Q: What does LDA give for CeO2 in I41/amd?
A: The energy relative to the fluorite structure is 259.2 meV/atom.

Q: What does r²SCAN give for hafnia in Pca21?
A: The energy relative to the fluorite structure is -61.36 meV/atom.

Task: estimate the r²SCAN result for anatase-type zirconium dioxide in I41/amd (remark: doubtful: it includes the strain energy of another functional's geometry).
Answer: energy relative to the fluorite structure -8.34 meV/atom

Task: estimate the PBEsol result for thoria in Pnma.
Answer: energy relative to the fluorite structure 138.4 meV/atom

Task: estimate the PET-OMat-S (machine-learned potential) result for nickel disilicide in I4/mmm.
Answer: energy relative to the fluorite structure 356.0 meV/atom

Task: estimate the PBE result for calcium fluoride in Pmc21 (remark: doubtful: it includes the strain energy of another functional's geometry).
Answer: energy relative to the fluorite structure 184.3 meV/atom